DFT results

Fe4Ir (space group I4/m), (120) surface; r²SCAN; WF: 3.91 eV
magnesium palladium antimonide MgPd6Sb (space group P4/mmm), (101) face; r²SCAN; WF: 4.46 eV
(110)-oriented intermetallic TiTa4Nb4 surface (space group I4/mmm); r2SCAN+rVV10; WF: 4.81 eV
niobium chromium carbide Nb2Cr2C3 (space group C2/m), (31-1) face, spin polarization neglected; GGA-PBEsol; WF: 4.14 eV
(110)-oriented intermetallic Mn3Al surface (space group Fm-3m); r²SCAN; WF: 4.48 eV
cobalt nickel silicide CoNi7Si8 (space group P-1), (100) face, spin polarization neglected; r²SCAN; WF: 4.69 eV
InSb-IV (space group Cmcm), (001) surface; r2SCAN+rVV10; WF: 4.64 eV [measured: InSb (zincblende, F-43m): work function = 4.8 eV (300 K)]
NiAs-type PtSb (space group P63/mmc), (11-20) surface; r²SCAN; WF: 4.71 eV